{"formula": "Si vacancy near the pseudomorphic Si0.5Ge0.5/Si(001) interface", "case": "Si0.5Ge0.5 side of interface 1, d = 4.9 Å, NN = 2 Ge + 2 Si", "xc": "HSE06 hybrid DFT", "remark": "one site in one model; this method missed its lab check", "ET,vert(0→-1) − EV(Si0.5Ge0.5) [eV]": 0.49, "E_rel (q: 0 → -1, after the vertical transition) [eV]": 0.14, "ET,vert(-1→0) − EV(Si0.5Ge0.5) [eV]": 0.23, "E_rel (q: -1 → 0, after the vertical transition) [eV]": 0.13, "mass-weighted structural difference between the equilibrium geometries in charge states 0 and -1 [amu^½ Å]": 2.9}
{"formula": "O vacancy in the near-interface region of SiO2 on strained Si0.5Ge0.5(001) (matched to Si)", "case": "layer: amorphous SiO2, distance from interface 2: 0.7 Å, bonded atoms: 2 Si", "xc": "HSE06 hybrid DFT", "remark": "one site in one model; one charge is only metastable; includes a wider rearrangement of the stack; the carrier is trapped on other atoms nearby; this method missed its lab check; includes rebonding", "ET,vert(-1→0) − EV(Si0.5Ge0.5) [eV]": 0.42, "E_rel (q: -1 → 0, after the vertical transition) [eV]": 1.71, "mass-weighted structural difference between the equilibrium geometries in charge states 0 and -1 [amu^½ Å]": 21.9}